Computed values

W on Ta's site in amorphous Ta75Si25, mean over sites; DFT-r2SCAN (remark: not checked against measurements; a learned potential made the glass; sites were chosen for an easy hop of the host's atom); binding energy to a neighbouring Ta vacancy (positive if they attract) -0.12 eV; barrier to hop into a neighbouring Ta vacancy 0.99 eV; activation energy of the vacancy hop relative to Ta's own (barrier difference less binding) 0.63 eV
decomposition CH$_{2}$NH* → CHNH* + H* over Ni-terminated δ-Ni$_{2}$Si(100), indexed with b < a < c; optB88-vdW//rev-vdW-DF2 (remark: not checked against measurements); reaction energy (each species adsorbed separately) 0.10 eV
BN [F-43m], interstitial Fe, charge +2; r²SCAN + T-matrix (remark: not checked against measurements; the defect's scattering is probably a little low; a weak resonance can come from the cell's size; rough, as a distortion around the defect is nearly unstable); resonant phonon-scattering frequency 4.6 THz
aq. reaction producing SiH$_{3}$F + SiH$_{3}$(NH$_{2}$) from HF + SiH$_{3}$(NHSiH$_{3}$), in pure water, 1 M undissociated molecules, continuum solvation only; ωB97M-V/C-PCM//B3LYP-D4 (remark: checked against only a few measurements); Gibbs energy of reaction at 25 °C -63.7 kJ/mol
In-Zn-O in the amorphous phase (In:Zn at. ratio 2:1), Zn atom (bonded to 4 O; 3.74 Å from the defect) at an O vacancy (charge +2; the missing O was bonded to 3 In; nearest metals In at 2.1 Å, In at 2.6 Å, In at 3.4 Å, In at 3.5 Å and In at 3.5 Å); HSE06 on r²SCAN geometries (remark: such values missed their lab check; a learned potential made the glass); quadrupole coupling C_Q of ⁶⁷Zn -19.4 MHz
a 5-atom Ag cluster on Ir(111), lowest flat-lying form; r²SCAN+rVV10; shortest Ag-Ag distance within the cluster 2.81 Å; shortest distance to a surface Ir atom 2.72 Å; net Bader charge on the cluster 0.59 e; net Hirshfeld spin moment on the cluster 0.0 μB; adhesion energy against the free cluster frozen in this shape (positive if bound) 8.90 eV
perovskite LaLuO3, (001) film at -1% biaxial strain, space group P21/m; r²SCAN+rVV10 (remark: not checked against measurements); mean bond length of La 2.480 Å; shortest bond of La 2.357 Å; effective coordination number of La 5.9; largest displacement of La from its ideal site 0.30 Å; mean bond length of Lu 2.179 Å; shortest bond of Lu 2.158 Å
diamond-cubic Ge [Fd-3m], vacancy of Ge next to interstitial O, in its lowest form at each charge; DD-r²SCAN; relaxation volume (charge 0) -13.0 Å³; slope of the formation energy with tensile biaxial strain in the (001) plane (charge 0, minimum over orientations) -7 meV/%; slope of the formation energy with tensile biaxial strain in the (001) plane (charge 0, maximum over orientations) 248 meV/%; slope of the formation energy with tensile strain under uniaxial stress along [110] (charge 0, minimum over orientations) -3 meV/%; slope of the formation energy with tensile strain under uniaxial stress along [110] (charge 0, maximum over orientations) 124 meV/%
sinoite (Si$_{2}$N$_{2}$O), Si-site vacancy (VSi), charge -1, spin 1/2, about C1 symmetry, nucleus: Si with 1 O at 1.63 Å and 3 N at 1.71 to 1.74 Å, 1.71 Å from the atom with the most spin, the lower in isotropic coupling's size of 2 such; DFT-HSE06 (remark: this charge is never the stable one); net spin on the atom (in its Voronoi cell) 0.009 electrons; net s spin on the atom (in its PAW sphere) -0.003 electrons; net p spin on the atom (in its PAW sphere) -0.007 electrons; net d spin on the atom (in its PAW sphere) 0.009 electrons
Ru(0001)-(2×2) with 0.25 ML of O in hcp sites, C atom (in C14H17Ru; bonded to 2 H and 2 C; one of 2 alike) of the adsorbed product of the step Ru(EtCp)2 → C14H17Ru* + H* (Ru(EtCp)2 dissociates at a C-H bond of an ethyl's CH3), surface coverage 0.99 nm⁻²; PBEsol ΔSCF on r²SCAN+rVV10 geometries (remark: not checked against measurements; the product may have lower forms); core-level C 1s binding-energy shift (relative to C bonded to 2 H and 2 C in gaseous Ru(EtCp)2, after adding the adsorbate-free surface's work function) -0.46 eV
short-circuited Pt(111)/wurtzite AlN(0001)/Pt(111) capacitor, 12 cation planes in the film, lattice mismatch taken up by straining the fcc platinum, sharp-interface monodomain model; TASK on r²SCAN+rVV10 geometries (remark: the same calculation in HSE06 missed its lab check; an electrode reconstructed); electron barrier (interface that the polarization points away from) 4.38 eV; electron barrier (interface that the polarization points toward) 4.33 eV; hole barrier (interface that the polarization points away from) 1.63 eV; hole barrier (interface that the polarization points toward) 1.68 eV
fluorite-type CoSi2 [Fm-3m], interstitial O, in the lowest form on its migration path; DFT-r2SCAN (remark: not checked against measurements); lowest principal value of the elastic dipole (positive if it expands the crystal) 8.0 eV; middle principal value of the elastic dipole (positive if it expands the crystal) 12.6 eV; highest principal value of the elastic dipole (positive if it expands the crystal) 17.0 eV